Computed values

Calculations on Ca2Mg4SSe5 [P-1, #2] with HLE17 yield a hole mass (harmonic mean over directions) of 0.523 m_e. Calculations on AgAlSeTe [Cc, #9] with rev-vdW-DF2 yield a hole mass (harmonic mean over directions) of 0.264 m_e. Calculations on K2TeBr4I2 [I4/mmm, #139] with HSE06 yield a hole mass (harmonic mean over directions) of 1.049 m_e and a highest zone-centre vibration of the computed cell of 190.5 cm⁻¹. With r2SCAN, we obtain for Sc2PbTiO6 [R3, #146] a hole mass (harmonic mean over directions) of 7.494 m_e. Calculations on RbLiTeO4 [I-4, #82] with AM05 (remark: doubtful) yield a hole mass (harmonic mean over directions) of 4.180 m_e. Calculations on Y2In2GaN5 [R-3m, #166] with LDA (VWN) yield a hole mass (harmonic mean over directions) of 0.660 m_e. With r2SCAN, we obtain for ZrGeO4 [I4_1md, #109] a hole mass (harmonic mean over directions) of 1.757 m_e. With r2SCAN+D3(BJ)-ATM, we obtain for SrBi2ZrO6 [R3] a hole mass (harmonic mean over directions) of 3.387 m_e. Calculations on NaCaP [P4/nmm, #129] with r2SCAN yield a hole mass (harmonic mean over directions) of 3.300 m_e. Calculations on Rb2Li2OBr2 [I4/mmm, #139] with vdW-DF2 (remark: doubtful) yield a hole mass (harmonic mean over directions) of 6.115 m_e. With TASK, we obtain for ordered Mg0.75Cd0.25O [R-3m, #166] (remark: doubtful) a hole mass (harmonic mean over directions) of 1.068 m_e. Calculations on Ba4Po3Te [Pm-3m, #221] with r2SCAN yield a hole mass (harmonic mean over directions) of 0.362 m_e, a highest zone-centre vibration of the computed cell of 91.33 cm⁻¹ and an energy of mixing from BaPo and BaTe in the Fm-3m structure of 2.873 meV/atom. With r2SCAN, we obtain for Li2CdSiTe4 [I-42m, #121] (remark: doubtful) a hole mass (harmonic mean over directions) of 0.986 m_e. Calculations on In2AlGaSe6 [P1, #1] with vdW-DF2 (remark: doubtful) yield a hole mass (harmonic mean over directions) of 2.615 m_e. With PBEsol, we obtain for KCdSbBr6 [P312, #149] (remark: doubtful) a hole mass (harmonic mean over directions) of 4.253 m_e. Calculations on ScTaO4 [I-4m2] with PBEsol yield a hole mass (harmonic mean over directions) of 1.746 m_e, a shear modulus (Hill average) of 55.59 GPa, a Young's modulus (Hill average) of 151.0 GPa, an elastic constant C11 of 396.5 GPa and an elastic constant C12 of 102.1 GPa.